First-principles data

loss of one B atom from adsorbed BN(CH3)2 to the Mo(110) surface, leaving N(CH3)2* and B* | harmonic transition-state theory on rev-vdW-DF2 (remark: this method missed its lab check on barriers) | log10 of the forward rate constant in s⁻¹ at 200 °C: -1.3 | log10 of the forward rate constant in s⁻¹ at 300 °C: 1.2 | log10 of the forward rate constant in s⁻¹ at 400 °C: 2.9 | log10 of the reverse rate constant in s⁻¹ at 300 °C, per site at unit coverages: 5.1
the reaction HCOOH* → COOH* + H* on Ru(0001) | harmonic transition-state theory on r2SCAN+rVV10//rev-vdW-DF2 (remark: the same calculation in rev-vdW-DF2 missed its lab check on barriers) | log10 of the forward rate constant in s⁻¹ at 200 °C: 12.6 | log10 of the forward rate constant in s⁻¹ at 300 °C: 12.6 | log10 of the forward rate constant in s⁻¹ at 400 °C: 12.5 | log10 of the reverse rate constant in s⁻¹ at 300 °C, per site at unit coverages: 4.7 | log10 of the reactive uptake coefficient per gas-surface collision at T = 300 °C: 0.0
the reaction Ir(CH2CHCH2)3* → Ir(CH2CHCH2)2(CH2CCH2)* + H* on Ir(111) | harmonic transition-state theory on r2SCAN+rVV10//rev-vdW-DF2 (remark: the same calculation in rev-vdW-DF2 missed its lab check on barriers) | log10 of the forward rate constant in s⁻¹ at 200 °C: 10.7 | log10 of the forward rate constant in s⁻¹ at 300 °C: 11.2 | log10 of the forward rate constant in s⁻¹ at 400 °C: 11.5 | log10 of the reverse rate constant in s⁻¹ at 300 °C, per site at unit coverages: -17.0 | log10 of the reactive uptake coefficient per gas-surface collision at T = 300 °C: 0.0
the reaction chain-C6* → CCCCC* + C* on Rh(111), chain-C6: a chain of bare carbon atoms | harmonic transition-state theory on r2SCAN+rVV10//rev-vdW-DF2 (remark: the same calculation in rev-vdW-DF2 missed its lab check on barriers; the slab's lower magnetic state isn't used) | log10 of the forward rate constant in s⁻¹ at 200 °C: 0.2 | log10 of the forward rate constant in s⁻¹ at 300 °C: 2.2 | log10 of the forward rate constant in s⁻¹ at 400 °C: 3.7 | log10 of the reverse rate constant in s⁻¹ at 300 °C, per site at unit coverages: -0.4